First-principles data

1. 4H-silicon carbide, point defect Co_{Si}, 4H polytype, charge 0, spin 1/2, on the hexagonal site of Si, about Cs symmetry, nucleus: C with 4 Si at 1.87 to 1.89 Å, 4.76 Å from the atom with the most spin: DFT-HSE06 (remark: may be spin-contaminated) principal ¹³C hyperfine coupling constant of smallest magnitude 5.02 MHz, middle principal component of the carbon-13 HFC tensor (ordered by magnitude) 5.09 MHz, ¹³C hyperfine tensor eigenvalue with the largest absolute value 7.64 MHz, core polarisation term of the ¹³C isotropic HFCC -0.55 MHz